DFT results

| compound | functional | remark | result |
|---|---|---|---|
| yttrium dihydride (111)/tungsten carbide (11-20) | r²SCAN+rVV10 | - | work of separation 2.50 J/m²; shortest distance across 1.89 Å; contact potential -1.96 eV |
| P63/mmc Ti3Al(0001) on R-3m Bi2Te2Se(0001) | r²SCAN+rVV10 | this method failed a lab check: work of separation | work of separation 1.85 J/m² |
| Fm-3m K2O(111) on P21/c La2SiO5(100) | r²SCAN+rVV10 | - | work of separation 0.921 J/m²; shortest distance across 2.28 Å; interface dipole -2.17 eV |
| lead metaantimonate (10-12)/silicon(100) | r²SCAN+rVV10 | - | work of separation 2.35 J/m²; shortest distance across 1.67 Å; interface dipole 0.115 eV |
| niobium phosphide (101)/thorium silicate (110) | r²SCAN+rVV10 | this method failed a lab check: work of separation | work of separation 1.07 J/m² |
| iron diselenide (010)/cubic zirconia(111) | r²SCAN+rVV10 | - | work of separation 0.344 J/m²; shortest distance across 2.88 Å; interface dipole -0.0754 eV |
| orthorhombic barium titanate (100)/aluminum antimonide (100) | r²SCAN+rVV10 | - | work of separation 1.05 J/m²; shortest distance across 1.75 Å |
| C2/m Ni3Sn4(100) on Pmc21 AlInN2(100) [wurtzite (11-20)] | r²SCAN+rVV10 | this method failed a lab check: work of separation | work of separation 2.08 J/m² |
| NdGa2(0001)/RbLaS2(0001) | r²SCAN+rVV10 | this method failed a lab check: work of separation | work of separation 0.407 J/m² |
| thallium indium disulfide (0001)/cubic zinc sulfide (111)A | r²SCAN+rVV10 | - | work of separation 0.312 J/m²; shortest distance across 2.73 Å; interface dipole -0.165 eV |
| sodium(111)/chromium aluminum carbide (0001), lattice match 2 | r²SCAN+rVV10 | - | work of separation 1.39 J/m²; shortest distance across 2.83 Å; contact potential -2.07 eV |
| indium(101)/ThNi2(10-10) | r²SCAN+rVV10 | - | work of separation 2.91 J/m²; shortest distance across 2.56 Å; contact potential -0.802 eV |
| titanium(0001)/copper(111), lattice match 2 | r²SCAN+rVV10 | - | work of separation 4.16 J/m²; shortest distance across 2.44 Å; contact potential -0.110 eV |
| sodium(110)/dinickel germanide (001) | r²SCAN+rVV10 | - | work of separation 1.62 J/m²; shortest distance across 2.73 Å; contact potential -1.89 eV |
| C2/m NbAs2(20-1) on P63/mmc Mg(0001) | r²SCAN+rVV10 | - | work of separation 1.97 J/m²; shortest distance across 2.57 Å; contact potential 1.20 eV |
| La3TaO7(110)/beryllium telluride (111)A, lattice match 3 | r²SCAN+rVV10 | - | work of separation 1.73 J/m²; shortest distance across 1.52 Å; interface dipole -2.83 eV |
| indium arsenide (110)/yttrium disilicate (110) | r²SCAN+rVV10 | - | work of separation 0.476 J/m²; shortest distance across 2.24 Å; interface dipole 0.494 eV |
| tantalum monoboride (010)/gold(111), lattice match 4 | r²SCAN+rVV10 | - | work of separation 3.93 J/m²; shortest distance across 2.60 Å; contact potential -1.04 eV |
| BaMoO3(110)/lanthanum scandate (100) | r²SCAN+rVV10 | this method failed a lab check: work of separation | work of separation 2.96 J/m² |
| PtCoO2(11-20)/dizirconium silicide (001) | r²SCAN+rVV10 | - | work of separation 4.70 J/m²; shortest distance across 2.04 Å; contact potential 0.782 eV |
| trinickel silicide (100)/bismuth oxychloride (001) | r²SCAN+rVV10 | this method failed a lab check: work of separation | work of separation 0.806 J/m² |
| silver(111)/Nb5Te4(110), lattice match 2 | r²SCAN+rVV10 | - | work of separation 1.11 J/m²; shortest distance across 2.73 Å; contact potential 0.481 eV |
| IrGe(011)/monoclinic molybdenum dioxide (100), lattice match 2 | r²SCAN+rVV10 | - | work of separation 1.15 J/m²; shortest distance across 1.85 Å; contact potential 0.525 eV |
| Co2MnSi(110)/ErMg(110) | r²SCAN+rVV10 | - | work of separation 3.56 J/m²; shortest distance across 2.71 Å; contact potential 0.883 eV |